Simulation summary

r²SCAN gives Cu1 Ge1 N1 O1 (Pmc21) an EFG tensor eigenvalue Vzz for Cu of -10.9 ×10²¹ V/m², an electric field gradient asymmetry η at the copper nucleus of 0.54, a modulus of the copper nuclear quadrupole coupling e²Qq/h of 57.9 MHz, a maximum copper nuclear quadrupole resonance (NQR) frequency of 30.3 MHz, an EFG tensor eigenvalue Vzz for Ge of -5.20 ×10²¹ V/m² and an electric field gradient asymmetry η at the germanium nucleus of 0.70.
r²SCAN gives Ba2 Ge1 In3 Zn4 (P-4m2) an EFG tensor eigenvalue Vzz for Ba of 3.03 ×10²¹ V/m², an electric field gradient asymmetry η at the barium nucleus of 0.89, a modulus of the barium nuclear quadrupole coupling e²Qq/h of 17.3 MHz, a maximum barium nuclear quadrupole resonance (NQR) frequency of 9.73 MHz, an EFG tensor eigenvalue Vzz for Ge of -9.60 ×10²¹ V/m² and an electric field gradient asymmetry η at the germanium nucleus of 0.00.
r²SCAN predicts that Mg3Zn2 (P42/mnm) has an EFG tensor eigenvalue Vzz for Zn of 1.87 ×10²¹ V/m², an electric field gradient asymmetry η at the zinc nucleus of 0.58, a modulus of the zinc nuclear quadrupole coupling e²Qq/h of 5.53 MHz and a maximum zinc nuclear quadrupole resonance (NQR) frequency of 1.57 MHz.
r²SCAN predicts that C2 Cr2 La1 (Fddd) has an EFG tensor eigenvalue Vzz for La of 5.31 ×10²¹ V/m², an electric field gradient asymmetry η at the lanthanum nucleus of 0.39, a modulus of the lanthanum nuclear quadrupole coupling e²Qq/h of 26.4 MHz, a maximum lanthanum nuclear quadrupole resonance (NQR) frequency of 5.58 MHz, an EFG tensor eigenvalue Vzz for Cr of 2.85 ×10²¹ V/m² and an electric field gradient asymmetry η at the chromium nucleus of 0.13.